When the (010) facet of ordered Sn<sub>0.5</sub>Ge<sub>0.5</sub> (#44) (hydrogen-terminated film, 19.7 Å thick) is calculated with PBEsol, the density of states within about 0.2 eV of the Fermi level is 0.017 states/eV per atom.
We ran WC on V<sub>2</sub>N (#141) and found that its density of states within about 0.2 eV of the Fermi level is 0.878 states/eV per atom.
We ran LDA on WTiC<sub>2</sub> (#166) and found that its density of states within about 0.2 eV of the Fermi level is 0.305 states/eV per atom and its mean Fermi velocity is 6.139 10⁵ m/s.
We ran PBEsol on Hf4CN (Cmmm) and found that its density of states within about 0.2 eV of the Fermi level is 0.480 states/eV per atom, its shear modulus (Hill average) is 106.4 GPa and its Young's modulus (Hill average) is 271.3 GPa.
When the (110) facet of CuTe (#225) (film 9.5 angstroms in thickness) is calculated with LDA, the density of states within about 0.2 eV of the Fermi level is 0.470 states/eV per atom.
We ran LDA (VWN) on ZrSnSe<sub>4</sub> (#10) and found that its density of states within about 0.2 eV of the Fermi level is 0.263 states/eV per atom.
We ran vdW-DF-cx on the (010) facet of Pd<sub>5</sub>PtGe<sub>3</sub> (#38) (film 5.8 angstroms in thickness) and found that its density of states within about 0.2 eV of the Fermi level is 0.307 states/eV per atom.
When a sheet of 1T-TiSe2 (P-3m1) (1 layer) is calculated with rSCAN, the density of states within about 0.2 eV of the Fermi level is 0.277 states/eV per atom.
We ran PBEsol on a (001)-oriented film of MnP (~9 Å thick, outermost P replaced by Te) and found that its density of states within about 0.2 eV of the Fermi level is 0.638 states/eV per atom, its spin polarisation near the Fermi level is -46.74 % and its largest spin moment on one atom is 2.385 μB.
We ran PBE on the (100) facet of PtPdGeSi (#31) (film 8.9 angstroms in thickness) and found that its density of states within about 0.2 eV of the Fermi level is 0.418 states/eV per atom.
We ran PBE on rutile VO<sub>2</sub> (#136) and found that its density of states within about 0.2 eV of the Fermi level is 0.473 states/eV per atom, its spin polarisation near the Fermi level is 97.03 % and its largest spin moment on one atom is 1.013 μB.
When a (11-20) film of AsP (about 9 Å thick, with Si for the outermost As) is calculated with PBE, the density of states within about 0.2 eV of the Fermi level is 0.524 states/eV per atom.
When the (001) surface of MoPt2 (Immm) (16.5 Å film) is calculated with optB88-vdW, the density of states within about 0.2 eV of the Fermi level is 0.756 states/eV per atom.
When the (100) facet of CuSn<sub>4</sub>AuBi<sub>4</sub> (#5) (film 6.6 angstroms in thickness) is calculated with PBE (remark: doubtful), the density of states within about 0.2 eV of the Fermi level is 0.375 states/eV per atom.
We ran r2SCAN+rVV10 on a sheet of Mo2SeTe3 (Pm) (1 layer) and found that its density of states within about 0.2 eV of the Fermi level is 0.262 states/eV per atom.
We ran PBEsol on the (001) facet of Ni (#225) (film 6.9 angstroms in thickness) and found that its density of states within about 0.2 eV of the Fermi level is 1.807 states/eV per atom, its spin polarisation near the Fermi level is -81.72 % and its largest spin moment on one atom is 0.708 μB.
We ran vdW-DF2 on the (010) facet of PdNiSi<sub>2</sub> (#31) (film 21.5 angstroms in thickness) and found that its density of states within about 0.2 eV of the Fermi level is 0.344 states/eV per atom.
When a free-standing 2D crystal of monoclinic MoTe<sub>2</sub> (3 layers thick) is calculated with r2SCAN+rVV10, the density of states within about 0.2 eV of the Fermi level is 0.208 states/eV per atom.
When the (110) facet of Cu (#225) (film 18.9 angstroms in thickness) is calculated with PBEsol, the density of states within about 0.2 eV of the Fermi level is 0.294 states/eV per atom.
We ran LDA on the (110) facet of beta-LiAg (#221) (film 11.1 angstroms in thickness) and found that its density of states within about 0.2 eV of the Fermi level is 0.307 states/eV per atom.
We ran PBE+D3(BJ) on a sheet of Fe2SSe (P4mm) (5 layers) (remark: doubtful) and found that its density of states within about 0.2 eV of the Fermi level is 0.620 states/eV per atom.
When the (100) facet of Ba<sub>2</sub>CuO<sub>3</sub> (#71) (film 7.6 angstroms in thickness) is calculated with PBEsol, the density of states within about 0.2 eV of the Fermi level is 0.220 states/eV per atom.
We ran PBEsol on FeNiB<sub>2</sub> (#26) (remark: doubtful) and found that its density of states within about 0.2 eV of the Fermi level is 0.237 states/eV per atom.
When the (001) facet of LiAg<sub>2</sub> (#10) (film 6.9 angstroms in thickness) is calculated with PBEsol, the density of states within about 0.2 eV of the Fermi level is 0.336 states/eV per atom.
When Cu<sub>3</sub>Zn<sub>2</sub> (#71) is calculated with PBEsol, the density of states within about 0.2 eV of the Fermi level is 0.282 states/eV per atom.
When the (110) surface of γ-TiAl (P4/mmm) (12.0 Å film) is calculated with LDA, the density of states within about 0.2 eV of the Fermi level is 0.954 states/eV per atom.
We ran LDA on the (100) facet of ScVSn<sub>2</sub> (#31) (film 6.4 angstroms in thickness) and found that its density of states within about 0.2 eV of the Fermi level is 0.709 states/eV per atom.
We ran vdW-DF-cx on TaNi<sub>3</sub> (#59) and found that its density of states within about 0.2 eV of the Fermi level is 0.611 states/eV per atom.
We ran WC on the (110) surface of B2 NiAl (Pm-3m) (8.2 Å film) and found that its density of states within about 0.2 eV of the Fermi level is 0.509 states/eV per atom.
We ran PBE on ZrGa<sub>2</sub> (#65) and found that its density of states within about 0.2 eV of the Fermi level is 0.347 states/eV per atom.
When the (110) facet of W<sub>6</sub>C<sub>5</sub> (#12) (film 8.7 angstroms in thickness) is calculated with r2SCAN, the density of states within about 0.2 eV of the Fermi level is 0.326 states/eV per atom.
When the (11-20) facet of β-MoB<sub>2</sub> (#166) (film 9.1 angstroms in thickness) is calculated with r2SCAN, the density of states within about 0.2 eV of the Fermi level is 0.410 states/eV per atom.